Calculated properties

compound  symmetry  case  functional  result
RbLa2TlSe4  P-6m2  -  HSE06  calculated E<sub>g</sub>^dir 3.237 eV
tetragonal ZrV<sub>2</sub>Al<sub>2</sub>  P4/mbm, No. 127  -  vdW-DF2  V/N 16.9 Å3/atom
Ba2ZrNbO6  Fm-3m  at 6 GPa  SevenNet-0 (machine-learned potential)  V/N 14.3 Å3/atom
monoclinic CuAl<sub>5</sub>  P2/m, No. 10  -  r2SCAN  ρ 3.644 g cm⁻³; average distance from each atom to its closest neighbor 2.714 Å; cell parameter a 4.770 Å; cell parameter along the b axis 2.784 Å; c 6.811 Å; conventional unit-cell parameter β 90.90 °